First-principles data

VGeO₄ [I4₁md] by HSE06 hybrid DFT => lattice constant a 6.225 Å, lattice constant c 5.875 Å, density 5.473 g/cm³, mean distance to the nearest neighbour 1.877 Å, shortest distance between two atoms 1.873 Å
Ba₂Mg₁₇ [R-3m] by r2SCAN meta-GGA => lattice constant a 10.63 Å, lattice constant c 15.54 Å
Ca₂Pt₃CuAl₄ [P-4m2] by r2SCAN meta-GGA => lattice constant a 4.292 Å, lattice constant c 10.07 Å
beta1-Cu₃Al [Fm-3m], Ge substituting for Al (Ge_Al), 1 in 8 by r2SCAN meta-GGA => lattice constant a 5.789 Å, mean distance from the doped site to its 8 nearest neighbours 2.494 Å, change in volume per atom 0.378 %
Cr₄AlB₆ MAB phase, Ge substituting for Al (Ge_Al), 1 in 4 by r2SCAN meta-GGA => lattice constant a 2.936 Å, lattice constant b 21.19 Å, lattice constant c 2.913 Å, mean distance from the doped site to its 2 nearest neighbours 2.249 Å, change in volume per atom -0.198 %
Ca₂SnO₄ (dicalcium stannate) [Imma] by HSE06 hybrid DFT => lattice constant a 6.470 Å, lattice constant b 6.645 Å, lattice constant c 9.509 Å
Cs₂AgInCl₆ (caesium silver indium chloride) [I4/mmm], Se substituting for Cl (Se_Cl), 1 in 18 by r2SCAN meta-GGA => lattice constant a 7.472 Å, lattice constant c 10.51 Å, mean distance from the doped site to its 2 nearest neighbours 2.636 Å, change in volume per atom 0.846 %
Al₂CO (aluminium monoxycarbide) [I-42d] by HSE06 hybrid DFT => lattice constant a 4.406 Å, lattice constant c 9.176 Å, density 3.057 g/cm³, mean distance to the nearest neighbour 1.922 Å, shortest distance between two atoms 1.909 Å [measured: Al2CO (wurtzite, P63mc): density = 3.09 g/cm³ (X-ray density)]
BiSb₅Se₂Te₇ [P3m1], S substituting for Se (S_Se) (3-fold site), 1 in 6 by r²SCAN+D3(BJ) => lattice constant a 4.239 Å, lattice constant c 30.57 Å, mean distance from the doped site to its 3 nearest neighbours 2.707 Å, change in volume per atom -0.352 %
Fe₅PtPd₄ [P4/mmm], Li substituting for Pd (Li_Pd) (site 1 of 2), 12.5% Li by GGA-PBEsol => lattice constant a 2.657 Å, lattice constant c 18.61 Å, mean distance from the doped site to its 12 nearest neighbours 2.642 Å, change in volume per atom -0.916 %
PuRu₂Si₂ [I4/mmm], In substituting for Si (In_Si), 1 in 10 by GGA-PBEsol => lattice constant a 4.129 Å, lattice constant c 9.786 Å, mean distance from the doped site to its 5 nearest neighbours 2.605 Å, change in volume per atom 2.507 %
ordered PbS₀.₂₅Se₀.₇₅ [P4/mmm] by r2SCAN meta-GGA => lattice constant a 4.332 Å, lattice constant c 12.28 Å